DFT results

| compound | system | functional | result |
|---|---|---|---|
| third transition state in the aqueous cleavage of the Si-O bond of SiF$_3$-OSi(OH)F$_2$ (a cluster model of SiO$_2$) by water (helped by H$_3$PO$_4$) | 3 further explicit waters, etchant at 1 mol/L, associative path; at this point: H transfer | B3LYP-D4/C-PCM | Si-O distance (bond to the leaving group) 1.925 Å; magnitude of the imaginary frequency 291 cm-1 |
| third intermediate in the aqueous cleavage of the Si-O bond of Si(OH)2F-OSi(OH)3 (a cluster model of SiO2) by acid hydrolysis with H3O⁺ | 1 further explicit water, etchant at 1 mol/L, associative path; at this point: adduct | B3LYP-D4/C-PCM | Si-O distance (bond to the leaving group) 1.993 Å |
| first transition state in the aqueous cleavage of the Si-O bond of Si(CH3)2-O in the ring Si(CH3)2O(SiH2O)3 (a cluster model of a low-k organosilicate) by HF | 3 further explicit waters, etchant at 1 mol/L, associative path; at this point: Si-F forms and 2 H transfers | B3LYP-D4/C-PCM | Si-O distance (bond to the leaving group) 1.716 Å; magnitude of the imaginary frequency 579 cm-1; Si-F distance (forming bond) 1.978 Å; angle between the forming bond and the bond to the leaving group 83 degrees |
| second transition state in the aqueous cleavage of the Si-O bond of Si(OH)2-O in the ring Si(OH)2O(SiH2O)4 (a cluster model of SiO2) by H3PO4 with H3O⁺ | 3 further explicit waters, etchant at 1 mol/L, its parts already together, associative path; at this point: H transfer | B3LYP-D4/C-PCM | Si-O distance (bond to the leaving group) 1.857 Å; magnitude of the imaginary frequency 559 cm-1 |
| second transition state in the aqueous cleavage of the Si-O bond of SiF-O at a corner of the cage Si4O6, whose other corners bear H (a cluster model of SiO2) by water (helped by H3PO4) | 3 further explicit waters, etchant at 1 mol/L, associative path; at this point: 2 H transfers | B3LYP-D4/C-PCM | Si-O distance (bond to the leaving group) 1.703 Å; magnitude of the imaginary frequency 326 cm-1 |
| third intermediate in the aqueous cleavage of the Si-O bond of Si(OSiH3)2F-OSiH3 (a cluster model of SiO2) by acid hydrolysis with H3O⁺ | 3 further explicit waters, etchant at 1 mol/L, associative path; at this point: adduct | B3LYP-D4/C-PCM | Si-O distance (bond to the leaving group) 1.972 Å |
| the second transition state in the aqueous cleavage of the Si-O bond of Si(OH)2F-OSiH3 (a cluster model of SiO2) by F⁻ | 6 further explicit waters, etchant at 1 mol/L, associative path; at this point: Si-O breaks | B3LYP-D4/C-PCM | Si-O distance (bond to the leaving group) 2.622 Å; magnitude of the imaginary frequency 111 cm-1 |
| the fifth transition state in the aqueous cleavage of the Si-O bond of Si(OH)F2-OSiH3 (a cluster model of SiO2) by F⁻ | 4 further explicit waters, etchant at 1 mol/L, associative path; at this point: Si-O breaks | B3LYP-D4/C-PCM | Si-O distance (bond to the leaving group) 2.538 Å; magnitude of the imaginary frequency 34 cm-1 |